Calculated properties

According to r2SCAN+D3(BJ), alpha-Ga2O3 (remark: doubtful: it includes the strain energy of another functional's geometry) has an energy per atom referenced to the C2/m structure of -36.17 meV per atom. According to GGA-PBEsol, HfZrO4 (P21/c) has an energy per atom referenced to the C2/m structure of 19.54 meV per atom.